Computed values

Crystal, Symmetry, System, Functional, Remark, Result
α-Al2O3, R-3c, "Ca on Al's site next to Zr on Al's site, charge -1, spin 1/2, about C3 symmetry, nucleus: Zr with 6 O at 2.07 to 2.14 Å, part of the defect and with the most spin", PBEsol on HSE06 geometries, not checked against measurements, e²qQ/h (⁹¹Zr) 12.6 MHz
Rh(CH₂CHCH₂)(CO)₂ + CH₃CH₂OH → Rh(CH₃CH₂O)(CO)₂ + CH₃CHCH₂ protolysis transition state in the gas phase, -, singlet path, ωB97X-D3(BJ), -, r_H–C (forming bond) 1.32 Å; Mayer's bond order for the nascent hydrogen-carbon bond 0.59
diamond-cubic Ge, Fd-3m, "S on Ge's site next to Sb on Ge's site, at the measured lattice, charge +1, atom: S with 3 Ge at 2.39 Å, part of the defect", HSE06 ΔSCF on r2SCAN geometries, "such values missed their lab check, which had only other elements; one k-point can split like atoms by about 0.3 eV", S 2p BE shift referenced to the sulfur-on-germanium defect with charge 0 0.15 eV
a Ga vacancy with added 3 H near the interface of Al2SiO5 on GaN(0001), -, "3.5 Å into the GaN from interface 1, the Ga face, (0001), of GaN against Al2SiO5", HISS, one site in one model; the defect moves or rebonds away from this site; includes a wider rearrangement of the stack; not checked against measurements, "binding energy vs. 3 free H atoms (bound if > 0), Fermi energy at the centre of the GaN gap 13.54 eV"